Computed values

NbTi2Zn in I4/mmm, #139 by PBEsol → bulk modulus B0 136 GPa
KSnP in R3m by MACE-MPA-0 (machine-learned potential) → bulk modulus B0 30 GPa
HgSbO2I in P21/m by HSE06 (remark: doubtful: it relaxed to a cell whose proportions differ from the given one's by over 8%) → bulk modulus B0 11 GPa
AlCSc2Zr in P4/mmm, #123 by PBEsol → bulk modulus B0 120 GPa
AsKNaRb in F-43m, #216 by MACE-MPA-0 (machine-learned potential) → bulk modulus B0 19 GPa
Cs3H4RbSe4 in P1, #1 by r2SCAN → bulk modulus B0 10 GPa
Cd5PbSe6 in C2/m, #12 by r2SCAN → bulk modulus B0 65 GPa
CuO2Sb2Y2Zn in P-4m2, #115 by PBEsol → bulk modulus B0 79 GPa
CaSc2AlO in P4/mmm by PBEsol → bulk modulus B0 88 GPa
Ag4PtSn in C2/m, #12 by PET-OMat-S (machine-learned potential) → bulk modulus B0 97 GPa
HfN3VZr in P3m1, #156 by PBEsol (remark: not the ground state; doubtful) → bulk modulus B0 282 GPa
Pd5SiY in P4/mmm, #123 by PBEsol → bulk modulus B0 163 GPa
AgAlLaY in F-43m, #216 by HSE06 → bulk modulus B0 58 GPa
potassium lanthanum sulfide in P6_3/mmc, #194 by BEEF-vdW → bulk modulus B0 37 GPa
Hf2O6PbSr in Imm2, #44 by PET-OMAD-S (machine-learned potential) → bulk modulus B0 161 GPa
VMo3N4 in P-3m1 by MACE-MPA-0 (machine-learned potential) → bulk modulus B0 406 GPa
Cs5RbCl2Br4 in C2/m by MACE-MPA-0 (machine-learned potential) → bulk modulus B0 12 GPa
Ga4SiGeTe2 in I-4 by PBEsol → bulk modulus B0 54 GPa
Ca4Ga2NiPt3 in Cm, #8 by PBEsol → bulk modulus B0 84 GPa
Hf3Mo2Pd in P4/mmm by PET-MAD-S 1.6 (machine-learned potential) → bulk modulus B0 142 GPa
Be2SSe in Imma, #74 by rVV10 → bulk modulus B0 31 GPa
H2Hf2Pt in I4/mmm, #139 by PBEsol → bulk modulus B0 170 GPa
BaNi in P6_3/mmc, #194 by HSE06 → bulk modulus B0 34 GPa
Ag2O2Sr in I4_1/amd, #141 by PBEsol → bulk modulus B0 76 GPa